Simulation summary

* Ir3Ru(11-20) surface (R-3m), 6.7 Å film: PET-OMat-S (machine-learned potential) specific surface energy 2.80 J m-2
* MnSr2O3F(100) surface (P4/nmm), 9.5 Å film: HSE12s (remark: not the ground state; doubtful: it includes the strain energy of another functional's geometry) specific surface energy 0.87 J m-2